Computed values

Formula & Symmetry & Case & Method & Remark & Hole mass (harmonic mean over directions) [m_e] \\
\hline
trigonal ordered In0.5Al0.5Sb & P3m1, No. 156 & +2% uniaxial strain along [11-20] & PBEsol+D3(BJ) & doubtful: the gap is so narrow that the bands may be inverted & 0.053 \\